{"formula": "(101) surface of α-cristobalite SiO2 with 4.9 Q³ silanols/nm²", "case": "band of the skeletal bend at W bonded to five F and O (mixed with the torsion of OH bonded to Si; one mode per cell) at the reacting site after the step O-SiMe3* + WF6 → O-WF5* + SiMe3F (earlier: SiMe3(NMe2) binds at O-H and loses NMe2 as HNMe2), 1.6 nm² supercell", "xc": "r2SCAN+rVV10", "remark": "the product may have lower forms; less sure, as it couples to atoms that were held", "contribution of the assigned motion to the band [%]": 74}
{"formula": "quartz-type GeO2", "case": "Ti_Ge defect, charge +1, spin 1/2, about C1 symmetry, nucleus: Ge with 4 O at 1.73 to 1.76 Å, 4.22 Å from the atom with the most spin", "xc": "PBEsol on HSE06 geometries", "remark": "a lower, rearranged state exists; the isotropic part lacks core polarization", "isotropic ⁷³Ge hyperfine constant [MHz]": 2.19, "⁷³Ge axial hyperfine parameter b (defined by A∥ = a + 2b) [MHz]": -0.04}
{"formula": "N on O's site with added F near the interface of amorphous SiO2 on amorphous InGaZnO4 (model 2)", "case": "1.5 Å into the amorphous InGaZnO4 from interface 1", "xc": "HSE", "remark": "one site in one model; includes a wider rearrangement of the stack; an unsure charge correction; its depth differs with its charge; not checked against measurements", "Eb (positive if bound) vs. interstitial F 7.0 Å into amorphous InGaZnO4, EF at the valence band maximum of amorphous InGaZnO4 [eV]": 0.66, "fluorine binding energy with respect to interstitial F 7.0 Å into amorphous InGaZnO4 (positive = bound), Fermi level in the middle of the amorphous InGaZnO4 band gap [eV]": 0.66}
{"formula": "glassy InGaZnO4", "case": "In atom (neighbours O at 2.15, 2.17, 2.19, 2.40 and 2.59 Å; H at 1.71 Å; nearest metal Zn at 3.00 Å; 1.71 Å from the defect) at an O vacancy holding one H (charge -1; as H on metal; the missing O was bonded to 1 In and 2 Ga; nearest metals Ga at 1.7 Å, Ga at 1.8 Å, In at 2.4 Å, Zn at 2.8 Å and Zn at 3.2 Å)", "xc": "r2SCAN ΔSCF", "remark": "not checked against measurements; a learned potential made the glass; metals trap two of the electrons, and in HSE06 such forms are almost never as stable as charge +1; without the cell's charged background, about 0.2 eV higher per unit of positive charge", "In 3d core-level binding energy shift relative to the In average in the defect-free film [eV]": -0.23}
{"formula": "Mo", "sg": "Im-3m", "case": "(100) cleavage through a layer of substitutional Fe on Mo sites, 2.52 Fe atoms/nm² (1 per 4 primitive surface cells), charge-neutral supercell, cleaved between atomic layers 1.58 Å apart, Fe on the relaxed cleavage surface", "xc": "r²SCAN", "remark": "r2SCAN probably overstates the clean faces' magnetism", "Bader charge on Fe [e]": -0.09, "nearest Fe–Mo separation [Å]": 2.48, "height h_Fe above the highest host surface atom [Å]": -0.03, "magnetic moment on the Fe atom [μB]": 2.88}
{"formula": "N replacing O, plus added H, near the interface of an amorphous Al2O3 layer on amorphous InGaZnO4", "case": "0.6 Å into the a-InGaZnO4 from interface 2", "xc": "HISS", "remark": "one site in one model; shallow levels aren't counted; the passivant doesn't stay bonded at the defect; includes a wider rearrangement of the stack; a more oxidized form may be more stable", "energetically favored charge state with the Fermi level at the top of the valence band of amorphous InGaZnO4 [e]": 6, "equilibrium charge state at EF = EC in a-InGaZnO4 [e]": 0.00}
{"formula": "(001)-oriented monoclinic ZrO2 after surface hydroxylation (7.5 × 10¹⁴ OH/cm² in bridging sites)", "case": "N atom (in C4H13HfN2O; bonded to 2 C and Hf; one of 2 alike) of the adsorbed product of the step O-Hf(NMe2)3* + H2O → O-Hf(NMe2)2(OH)* + HNMe2 (earlier: Hf(NMe2)4 binds at O-H and loses NMe2 as HNMe2), areal coverage of 0.93 per square nanometer", "xc": "HSE06 ΔSCF on r2SCAN+rVV10 geometries", "remark": "not checked against measurements; the product may have lower forms", "N 1s ΔBE (ref.: N bound to 2 C and 1 Hf in gaseous Hf[N(CH3)2]4) [eV]": -0.62}
{"formula": "elementary step cyclo[CH(SiCl3)CHCHCHCH]_ads → Cp_ads + SiCl3_ads at the silicon/titanium-terminated Ti5Si3(0001) surface", "xc": "r2SCAN+rVV10//rev-vdW-DF2", "remark": "the same calculation in rev-vdW-DF2 missed its lab check; run without spin, with rev-vdW-DF2's change with spin added; the program warned about an electronic state; only an estimate, as no saddle converged; further bonds break past the saddle", "activation energy (Ea) relative to the adsorbed reactant state [eV]": 0.66, "saddle-point energy with respect to the gaseous reactant [eV]": -1.72}
{"formula": "Si vacancy defect near the (001) Si/HfO2 interface", "case": "8.5 Å into the Si from interface 2, the lower (001) face of Si against HfO2, at a site bonded to 4 Si", "xc": "HISS", "remark": "one site in one model; shallow levels aren't counted; a nearby site is lower; a lower state of another sort isn't counted", "stable charge state at the Si VBM [e]": 1, "stable defect charge at the n-type limit of the Si gap (EF = E_CBM) [e]": -1}
{"formula": "hydroxylated wurtzite ZnO(10-10), with 3.0 terminal OH, 3.0 bridging OH and 3.0 H2O per nm²", "case": "O atom (in ClMoO2; bonded to Mo; one of 2 alike) of reacted MoO2Cl2 (split into ClHMoO3 (with OH from the slab, with no bond to the surface) and Cl (on Zn)), coverage 0.75 per nm²", "xc": "PBEsol ΔSCF on r2SCAN+rVV10 geometries", "remark": "its lab check passed, but had no case like this; other products may be lower; less sure, as electrons probably drifted into a level that the hole pulls down", "O 1s core-level binding energy (CLBE, from the surface's pre-adsorption vacuum level, aligned to one measured peak) [eV]": 536.09, "binding energy offset of the oxygen 1s photoemission peak from the substrate's own peak [eV]": 1.04}
{"formula": "WO3 with an amorphous structure", "case": "reaction W-O + HBr → W-Br + H-O of one molecule with one W-O bond, at one 1.7 Å bond picked for a low transition state, with the attacked W bonded to 5 O, and the leaving O to 1 W", "xc": "r2SCAN+rVV10", "remark": "this method missed its lab check on reaction energies; a learned potential made the glass; other bonds change too; its cells are open ones, with large voids; the search is unsure in glasses with a metal; the attacked bond doesn't fully break", "ΔEr with respect to the isolated gas molecule and the empty glass host (exothermic if < 0) [eV]": -1.15}
{"formula": "rearranged form of bare β-Si3N4(0001)", "case": "one impact of a neutral 25 eV Ne atom, incident along the normal, aimed at a point 0.1 Å from the highest Si atom, on a line that passes 0.10 Å from Si 0.6 Å below the top and 1.66 Å from N at the top, slab at 0 K", "xc": "r2SCAN molecular dynamics", "remark": "not checked against measurements; one trajectory, not a mean", "reflected Ne kinetic energy [eV]": 4.89, "E_out/Ein for reflected Ne [%]": 19.5, "Ne reflection angle (from the surface normal) [degrees]": 23, "deflection angle of the reflected Ne from its incoming direction [degrees]": 157}
{"formula": "β-Ga2O3", "sg": "C2/m", "case": "(Zn_Ga + Zr_Ga) complex, charge +1, spin 1/2, on the Ga site with 4 O at a mean 1.84 Å and the Ga site with 6 O at a mean 2.00 Å, about C1 symmetry, nucleus: Ga with 4 O at 1.81 to 1.90 Å, 1.9 Å from the atom with the most spin", "xc": "DD-PBE0 on HSE06 geometries", "remark": "the isotropic part lacks core polarization", "gallium-69 contact hyperfine constant [MHz]": -61.5, "⁶⁹Ga anisotropic hyperfine parameter b (A∥ = a + 2b) [MHz]": -0.92}
{"formula": "hexagonal La2O3", "sg": "P-3m1", "case": "N on O's site next to Y on La's site, charge 0, spin 1/2, on the O site with 6 La at a mean 2.73 Å, about Cs symmetry, nucleus: O with 4 La at 2.36 to 2.45 Å, 5.01 Å from the atom with the most spin, mean of 2 alike", "xc": "HSE", "smallest-magnitude principal value of the ¹⁷O hyperfine tensor [MHz]": -1.11, "intermediate-magnitude principal value of the ¹⁷O hyperfine tensor [MHz]": -1.13, "¹⁷O A-tensor eigenvalue of largest magnitude [MHz]": -4.51, "A_iso^core(¹⁷O) [MHz]": 0.90}
{"formula": "reaction Rh(CH2CHCHCH2)(Cp)* → Rh(CH2CHCHCH)(Cp)* + H* on Rh(111)", "xc": "harmonic transition-state theory on r2SCAN+rVV10//rev-vdW-DF2", "remark": "the same calculation in rev-vdW-DF2 missed its lab check on barriers; an adsorbate's ring lies on the surface, and has nearly left its metal; DFT didn't follow the whole path; the slab's lower magnetic state isn't used", "log10(kf/s⁻¹) at 200 °C": 8.3, "log10(kf/s⁻¹) at 300 °C": 9.0, "log10(kf/s⁻¹) at 400 °C": 9.6}
{"formula": "bare Ir(111) surface", "case": "band of the symmetric Mo-F stretch of F bonded to Ir and Mo (mixed with the skeletal bend at Mo bonded to five F and Ir; the higher in wavenumber of 2 such; one mode per cell) at the reacting site after the step MoF6 → MoF5* + F*, 1.0 nm² supercell", "xc": "rev-vdW-DF2", "remark": "not checked against measurements; the product may have lower forms", "absolute IR intensity A per cell (E-field perpendicular to the surface) [km/mol]": 1.9}
{"formula": "Al3InAs4", "sg": "P-43m", "case": "B_As defect, ordered alloy", "xc": "HSE", "nearest-neighbor B-Al distance (charge state 0) [Å]": 2.14, "B dopant offset from the lattice site at q = 0 [Å]": 0.32, "nearest-neighbor B-Al distance (charge state -1) [Å]": 2.13, "B dopant offset from the lattice site at q = -1 [Å]": 0.09, "nearest-neighbor B-Al distance (charge state -2) [Å]": 2.09, "B dopant offset from the lattice site at q = -2 [Å]": 0.03}
{"formula": "w-AlN", "case": "(Be_Al + V_Al) complex, charge -1, spin 3/2, about Cs symmetry, nucleus: N with 3 Al at 1.85 to 1.86 Å, 3.47 Å from the atom with the most spin, mean of 2 alike", "xc": "HSE", "remark": "a state with opposed spins is lower; the ground state is unsure", "¹⁴N HFC principal value Aii (lowest in magnitude) [MHz]": 1.80, "principal component of A(¹⁴N) with the second-largest magnitude [MHz]": 1.88, "A(¹⁴N) principal value (largest in magnitude) [MHz]": 27.3, "part of the ¹⁴N hyperfine constant a_iso due to core-electron spin polarization [MHz]": -8.55}
{"formula": "bare InAs(110)", "case": "C atom (in CH3; bonded to 3 H, and to In of the surface) of the adsorbed product of the step InMe3 → InMe2* + Me*, coverage 0.64 per nm²", "xc": "r2SCAN+rVV10", "remark": "the product may have lower forms", "length of the C–H bond [Å]": 1.09, "r(C_ads–In_surf) [Å]": 2.17, "height z (z = 0 at the top heavy atom of the adsorbate-free surface) [Å]": 1.6}
{"formula": "Na atom occupying an Ru site in amorphous Ru80P20", "case": "sample mean, one value per site", "xc": "r²SCAN", "remark": "not checked against measurements; a learned potential made the glass; only 2 sites gave a value; sites were chosen for an easy hop of the host's atom", "impurity–vacancy binding energy with a neighboring V_Ru (positive values mean attraction) [eV]": 0.38}
{"formula": "Si22C22O33H66 supercell representing low-k OSG (SiCOH) with one terminal methyl per Si", "case": "reaction Si-CH3 + H2S → Si-SH + CH4 of one molecule with one Si-CH3 bond, reactant state with the molecule at one bond selected as typical: 1.85 Å long, 3 O and 1 C on the attacked Si, 3 H and 1 Si on the outgoing C, whose other bonds lie at 110°, 111° and 112° to it", "xc": "r2SCAN+rVV10", "remark": "the glass is a bond-switching model", "q_Bader(attacked Si) [e]": 3.15, "net Bader charge on the departing C [e]": -0.76, "net Bader charge on the reacting molecule's S [e]": 0.03, "net Bader charge on the transferring H [e]": -0.01}
{"formula": "(2×1)-reconstructed Si0.5Ge0.5(100) surface with each dimer atom terminated by one hydrogen atom", "case": "etch step (*Ge)(*Si)(*SiH)GeH + HCl(g) → (*Si)(*SiH)GeHCl + *GeH (HCl breaking the Ge-Ge back bond), at the Ge initially bonded to H (1.54 Å), Si (2.40 Å), Si (2.46 Å) and Ge (2.44 Å), breaking its 2.44 Å bond, 1.22 nm² cell", "xc": "r2SCAN+rVV10", "remark": "one random arrangement of the alloy", "ΔE_ZPE of adsorption into the pre-reaction state [eV]": 0.03, "ZPE correction to the reaction energy (separated reactants → product) [eV]": 0.05}
{"formula": "Si-I", "case": "(S_Si + Se_Si) complex, net magnetization 0 μB (q = +2), 1 μB (q = +1)", "xc": "HISS", "remark": "this method missed its lab check", "(+/2+) double donor level above the valence band [eV]": 1.06, "(+/2+) double donor level below the conduction band [eV]": 0.36}
{"formula": "interstitial Ru in amorphous TiSi2O6", "case": "averaged over the lowest-energy site in each cell", "xc": "HSE06 on r2SCAN geometries", "remark": "not checked against measurements; a learned potential made the glass; charge or spin leaves the guest in some cells", "(+/2+) double donor level above the valence band [eV]": 2.92}
{"formula": "F/a-HfO2 at 6.7 F atoms nm⁻²", "case": "Cl atom (bonded to Ta; one of 3 alike) of intact adsorbed TaCl5, areal coverage of 0.84 per square nanometer", "xc": "PBEsol ΔSCF on r2SCAN+rVV10 geometries", "remark": "not checked against measurements; one small patch, and a learned potential made the glass; the surface is metastable, as it has a lower form", "Cl 2p3/2 chemical shift referenced to gas-phase TaCl5, mean of 5 Cl bonded to Ta [eV]": -0.47}
{"formula": "short-circuited TiC(001)/PbZr0.5Ti0.5O3(001)/TiC(001) heterostructure with PbZr0.5Ti0.5O3 in the tetragonal P4mm phase", "case": "16 cation planes thick, ending in (Zr,Ti)O2 below and PbO above, ordered alloy, rock-salt TiC strained to fit the film, abrupt single-domain model", "xc": "TASK on r2SCAN+rVV10 geometries", "remark": "not checked against measurements; the electrode is strained by up to 7.7%; carriers spilled into the film in r2SCAN+rVV10, so barriers and fields reflect a pinned band edge, not the interface; such voltages were far off in lab checks, mostly with the wrong sign", "built-in potential Vbi (n-type Schottky barrier at the top electrode minus that at the bottom, at D = 0) [V]": 0.20}
{"formula": "gaseous BMe2(StBu)", "case": "name: (tert-butanethiolato)dimethylborane", "xc": "binary-encounter-Bethe (BEB) theory on G0W0 levels//ωB97X-D3(BJ)", "remark": "not checked against measurements", "total electron ionization cross section at 10 eV [Å²]": 0.122, "total electron ionization cross section at 12 eV [Å²]": 0.892, "total electron ionization cross section at 15 eV [Å²]": 3.38, "total electron ionization cross section at 20 eV [Å²]": 9.13, "total electron ionization cross section at 30 eV [Å²]": 17.2, "total electron ionization cross section at 50 eV [Å²]": 23.3}
{"formula": "HfF4(-111) facet", "case": "reaction Hf(Me2amd)2* + F* + H(Me2amd)(g) → Hf(Me2amd)3* + HF(g) (Me2amd = N,N'-dimethylacetamidinate) at a top Hf atom (originally bonded to 6 F), surface unit cell of 1.78 nm²", "xc": "rev-vdW-DF2//r2SCAN+rVV10", "remark": "not checked against measurements; a state may be metastable", "ΔE of ligand uptake [eV]": 1.24}
{"formula": "SiBrI3_ad → SiI3_ad + Br_ad on TiSi2(021) (C49 phase, Si termination, axes b > c > a)", "xc": "harmonic transition-state theory on optB88-vdW//rev-vdW-DF2", "remark": "the same calculation in rev-vdW-DF2 missed its lab check on barriers; a lower path, on which other bonds change too, may exist; further bonds break past the saddle", "log10(kf/s⁻¹) at 200 °C": 7.8, "log10(kf/s⁻¹) at 300 °C": 8.7, "log10(kf/s⁻¹) at 400 °C": 9.3, "log10 γ at 300 °C, γ = reaction probability per gas-surface collision": -2.8}
{"formula": "clean surface of Al2O3 in the amorphous phase", "case": "C atom (bonded to 2 H, C and S) of intact adsorbed EtSH, areal coverage of 0.90 per square nanometer", "xc": "r2SCAN+rVV10", "remark": "one small patch, and a learned potential made the glass; at best metastable, as a reacted form is lower", "length of the C–H bond [Å]": 1.09, "length of the C–C bond [Å]": 1.51, "length of the C–S bond [Å]": 1.84, "height z (z = 0 at the top heavy atom of the adsorbate-free surface) [Å]": 2.2}
{"formula": "decomposition of adsorbed Al(CH3)2 to adsorbed Al(CH3) and adsorbed CH3 on the Pt(111) surface", "xc": "harmonic transition-state theory on RPBE//rev-vdW-DF2", "remark": "no saddle, as the path falls straight to the products; a reactant or product has no intact minimum", "common logarithm of the rate constant of the back reaction in s⁻¹ per site, at 300 °C and unit coverages": 7.8}
{"formula": "amorphous phase of In-Ga-Zn-O with 2:3:1 cation stoichiometry", "case": "O atom (bonded to 1 In and 2 Ga; 3.39 Å from the defect) at an O vacancy holding one H (charge -1; as H on metal; the missing O was bonded to 1 In and 2 Ga; nearest metals Ga at 1.7 Å, In at 1.8 Å, Ga at 2.1 Å, Ga at 3.0 Å and Ga at 3.5 Å)", "xc": "LAK on r2SCAN geometries", "remark": "such values missed their lab check; a learned potential made the glass; the structure isn't a minimum in HSE06; metals trap two of the electrons, and in HSE06 such forms are almost never as stable as charge +1; includes a lasting rearrangement of the glass", "nuclear quadrupole coupling constant C_Q of ¹⁷O [MHz]": 4.68}